Computed values

At the GGA-PBE level, Al5Ni in C2/m, monoclinic shows a unit-cell parameter a of 14.13 angstrom, a lattice constant b of 2.850 angstrom, a c of 4.735 angstrom, a D_calc of 3.573 g/cm³, a mean nearest-neighbor separation of 2.665 angstrom and a β (conventional cell) of 109.3 degrees.
According to rev-vdW-DF2, MgSnO3 in R3m (+1% biaxial strain in the (0001) plane) has a unit-cell parameter a of 3.300 angstrom, a c of 22.36 angstrom, a D_calc of 4.511 g/cm³, a mean nearest-neighbor separation of 2.046 angstrom, a shortest center-to-vertex distance in the O coordination polyhedron of 1.906 angstrom and a longest O–neighbour distance in the first coordination sphere of 2.147 angstrom.
At the GGA-PBE level, Co6Fe7Ni in P2/m, monoclinic (-0.5% (001) biaxial strain) shows a unit-cell parameter a of 6.311 angstrom, a lattice constant b of 2.855 angstrom, a c of 9.023 angstrom, a D_calc of 8.296 g/cm³, a mean nearest-neighbor separation of 2.456 angstrom and a shortest center-to-vertex distance in the Co coordination polyhedron of 2.452 angstrom.
At the GGA-PBE level, Ge3LuNi in Cmmm, orthorhombic shows a unit-cell parameter a of 4.074 angstrom, a lattice constant b of 21.61 angstrom and a c of 4.044 angstrom.